Crystal & Space group & Method & Volume per atom [Å^3/atom] \\
\hline
Zr2Fe2Al & C2/m & WC & 15.8 \\